We ran MS2 on H6RhY [R-3m, rhombohedral] (remark: doubtful: it includes the strain energy of another functional's geometry) and found that its energy of formation is -0.43 eV per atom. We ran GGA-PBEsol on MgRh5P [P4/mmm] and found that its energy of formation is -0.36 eV per atom. We ran DFT-LDA on NaRuS2 [P-3m1, trigonal] and found that its energy of formation is -0.79 eV per atom. When CdS6Se2Zn7 [P3m1, trigonal] is calculated with GGA-PBEsol, the energy of formation is -0.73 eV per atom. When VW3S4Te4 [P3m1] is calculated with rVV10, the energy of formation is -0.28 eV per atom. We ran HSE06 hybrid DFT on Cd3SeTe2 [C222, orthorhombic] (remark: doubtful: it includes the strain energy of another functional's geometry) and found that its energy of formation is -0.51 eV per atom. We ran DFT-LDA on KOsAlH6 [P312] (remark: doubtful: it includes the strain energy of another functional's geometry) and found that its energy of formation is -0.35 eV per atom. When AgF2Li [Pmma, orthorhombic] is calculated with SevenNet-0 (machine-learned potential) (remark: doubtful: it relaxed to a cell whose proportions differ from the given one's by over 8%), the energy of formation is -1.76 eV per atom. We ran r²SCAN+rVV10 on RhTa [Pmma, orthorhombic] (remark: doubtful: it includes the strain energy of another functional's geometry) and found that its energy of formation is -0.49 eV per atom. We ran r2SCAN meta-GGA on As3Be2NSi2 [C2, monoclinic] and found that its energy of formation is -0.38 eV per atom. We ran MACE-MPA-0 (machine-learned potential) on InSc3 [Pm-3m, cubic] and found that its energy of formation is -0.29 eV per atom. We ran GGA-PBEsol on Al2As4Ca2Sr [C2/m, monoclinic] and found that its energy of formation is -0.86 eV per atom. When B5PBi2Sb2 [I-4m2] is calculated with N12 (remark: doubtful: it includes the strain energy of another functional's geometry), the energy of formation is 0.48 eV per atom. When CuMg3O4 [Cmmm, orthorhombic] is calculated with r2SCAN meta-GGA, the energy of formation is -2.36 eV per atom. When Pb7STe6 [R-3m, rhombohedral] is calculated with OFR2 (remark: doubtful: it includes the strain energy of another functional's geometry), the energy of formation is -0.48 eV per atom. We ran r2SCAN meta-GGA on HfMo2O10Zr [P-1, triclinic] and found that its energy of formation is -2.72 eV per atom.